Computed values

Task: estimate the r2SCAN result for F6GaPdTl in P312, trigonal.
Answer: field gradient Vzz (Tl) -6.47 ×10²¹ V/m², field gradient's asymmetry (Tl) 0.00, field gradient Vzz (Ga) 0.84 ×10²¹ V/m², field gradient's asymmetry (Ga) 0.00, quadrupole coupling size (Ga) 3.48 MHz and highest NQR line (Ga) 1.74 MHz

Q: What does r2SCAN give for Ge2NiSc2 in C2/m, monoclinic?
A: The field gradient Vzz (Ni) is -2.24 ×10²¹ V/m², the field gradient's asymmetry (Ni) is 0.86, the quadrupole coupling size (Ni) is 8.77 MHz and the highest NQR line (Ni) is 4.90 MHz.